r2SCAN meta-GGA gives the (10-10) surface of Al5InSb6 (P31m) (film thickness 19.6 Å) a VBM depth below vacuum of 5.0 eV.

MS2 gives the (10-10) surface of 2H-aluminum phosphide (film thickness 16.8 Å) a VBM depth below vacuum of 6.0 eV.